Simulation summary

clean Si(001)-(2×1) surface, ε_xx = ε_yy = +3.0%, neutral Bi atom on Si's site, in-plane supercell area 2.51 nm² by r2SCAN+rVV10 (remark: a bare dimer is flat rather than buckled in some state; a structure isn't fully relaxed; on this stretched face a flat dimer may be lower; the reference has a trapped carrier, so it depends on that one's depth) → mean Bi–host bond length with Bi in the top atomic layer 2.73 Å
a-InGaZnO (In:Ga:Zn = 3:1:2), O atom (bonded to 4 In; 3.21 Å from the defect) at interstitial H (charge +1; as a hydroxyl; nearest metals Zn at 2.5 Å, In at 2.5 Å, In at 2.8 Å, In at 2.9 Å and Ga at 2.9 Å) by r²SCAN (remark: such values missed their lab check; a learned potential made the glass) → ¹⁷O C_Q -1.59 MHz, η_Q 0.70
reaction Si3H8* → SiH3SiH2SiH2* + H* on Si-terminated PtSi(011) (axes b < a < c) precovered with 3.8 CH3 per nm², slab cell with a surface area of 1.58 nm² by rev-vdW-DF2 (remark: this method missed its lab check on clean surfaces' barriers) → activation energy from the adsorbed reactant 0.39 eV, E_a,rev (from separately adsorbed products) 1.73 eV, transition-state destabilisation relative to the clean surface, both energies referenced to the gas (positive = less stable) 0.06 eV
β-Si3N4(0001) surface with 6.0 NH2 and 6.0 NH groups per nm², etch step (*N)2SiF2 + HF(g) + HF(g) → (*N)SiF3 + *NH + HF(g) (HF breaking the Si-N back bond, with a second HF as the proton's relay; once the site has reacted with 1 HF; the site also has a dative bond to *NH2), 1.50 nm² slab cell by rev-vdW-DF2//r2SCAN+rVV10 (remark: r2SCAN+rVV10 missed its lab check on barriers; a barrierless path may exist; a higher saddle may lie on the way; a lower path may exist; the saddle covers only a later part of the step; the saddle covers only part of the step) → activation energy of the reverse reaction, measured from the adsorbed products 0.62 eV
non-polar orthorhombic (Pbcn) Hf0.75Zr0.25O2 with Ca on 3.12% of the cation sites and compensating vacancies on 1.56% of the O sites, stress-free, one quasi-random Hf23Zr8CaO63 cell by r2SCAN+rVV10 → effective CN of O 2.9, mean bond length at O sites 2.085 Å
reaction TiI4* + Al* → TiI3* + AlI* on Al-terminated γ-TiAl(110) precovered with 17.5 Al per nm², slab cell with a surface area of 1.37 nm² by RPBE//rev-vdW-DF2 (remark: it binds differently on the clean surface; the clean surface's value is doubtful) → transition-state destabilisation relative to the clean surface, both energies referenced to the gas (positive = less stable) -0.50 eV
a Si dangling bond (backed by two Si and one Ge) with added F near the interface of nitrided SiO2 on Si0.75Ge0.25(110) strained to Si, 0.7 Å into the Si0.75Ge0.25 from interface 1 by r²SCAN (remark: one site in one model; shallow levels aren't counted; a lower structure may be missing) → lowest-energy charge state over the entire Si0.75Ge0.25 bandgap 0.00 e
the gas-phase dissociation In(NHMe)3 → In(NHMe)2 + NHMe by CCSD(T)//ωB97X-D3(BJ) (remark: not checked against measurements) → bond dissociation energy at 0 K 2.74 eV
α-Ga2O3 (R-3c) doped with Cl on 2.08% of the O sites (1.3×10²¹ cm⁻³), without spin-orbit coupling, periodic arrangement of neutral dopant atoms, undoped bulk r2SCAN cell dimensions by LAK on r2SCAN geometries (remark: the same calculation in HSE06 missed its lab check) → c-axis electron conductivity mass of the pristine host under equivalent rigid-band n-type doping 0.455 m_e, m_opt,⊥c (undoped host, RBA, matched electron concentration) 0.430 m_e
Pca2₁ Hf0.5Zr0.5O2 with 6.25% Al on cation sites and 3.12% H on anion sites, zero stress, single Hf15Zr15Al2O62H2 SQS, homogeneous polarization switching via the tetragonal phase by LDA (remark: the same calculation in r2SCAN+rVV10 missed its lab check; real films switch at far lower fields) → intrinsic coercive field for forward switching, from the steepest slope of the energy path 8.3 MV/cm, backward intrinsic coercive field (maximum-slope estimate from the switching path) 7.4 MV/cm
monoclinic hafnia in No. 14, Fe interstitial, total spin moment of 2 μB in the 0 charge state and 1 μB in the -1 charge state by HISS + one-dimensional multiphonon theory with HSE06 coupling (remark: such values missed their lab check badly, and real capture can be far faster) → electron trapping cross-section at 300 K, direct multiphonon mechanism, trap charge 0 before capture 2e-16 cm²
slab of Si(110) whose top-layer atoms are each capped with one H, etch step (*Si)(*SiH)2SiH + I(g) → (*Si)(*SiH)2Si• + HI(g) (I• taking H), A_cell = 1.25 nm² by HSE06-D3(BJ)//r2SCAN+rVV10 with a ωB97M-V cluster correction (remark: r2SCAN+rVV10 missed its lab check on barriers; a barrierless path may exist; no saddle was found; semilocal DFT tends to lower or remove radicals' barriers) → ΔE‡ relative to the adsorbed reactants 0.55 eV
oxygen-vacancy–chlorine complex near the interface of an amorphous HfO2 film on amorphous SiO2, 1.2 Å into the a-HfO2 from interface 1 by HISS (remark: one site in one model; the glass itself may hold the carrier; includes a wider rearrangement of the stack; the same calculation in HSE06 missed its lab check) → +1/-1 trap level above the valence band edge of amorphous HfO2 5.51 eV
amorphous In-Zn-O with In:Zn = 1:2, O atom (neighbours Zn at 2.04 Å (which has 4 O), Zn at 2.08 Å (4 O), In at 2.19 Å (4 O), In at 2.20 Å (6 O); 2.49 Å from the defect) at an O vacancy (charge +2; the missing O was bonded to 4 In; nearest metals In at 2.4 Å, In at 2.4 Å, In at 2.5 Å, In at 2.7 Å and Zn at 3.0 Å) by LAK with a full core hole on r2SCAN geometries (remark: such values missed their lab check; a learned potential made the glass; the structure isn't a minimum in HSE06) → O K-edge absorption onset shift relative to the same atom without the defect 0.17 eV, shift of the intensity-weighted mean energy of the O K-edge absorption vs. the same atom with the defect absent -0.50 eV
zinc selenide, antisite Se on the Zn sublattice, total spin moment of 0 μB in the 0 charge state and 1 μB in the -1 charge state by HSE06 (remark: such energies were too low in their lab check) → vertical absorption energy for exciting an electron from the defect at charge -1 to the conduction band 1.54 eV, vertical PL energy, valence band hole captured by the defect at q = -1 0.88 eV
one Ti adatom at the triangular-microfaceted B step of the Au(111) surface by transition-state theory on r2SCAN+rVV10 (remark: this method missed its lab check on barriers; a lower site may have been missed; the adatom is metastable, as it's lower once it enters or rearranges the surface) → terrace hopping rate per path at 25 °C 1.2e+10 s⁻¹, terrace hopping rate per path at 100 °C 3.8e+10 s⁻¹, terrace hopping rate per path at 250 °C 1.3e+11 s⁻¹